{"compound": "Ag2HfF6", "space_group": "P-62m", "system": "electron trapped by its own lattice distortion", "method": "r²SCAN", "trap level below the conduction band edge [eV]": 1.15, "lattice distortion energy [eV]": 1.15}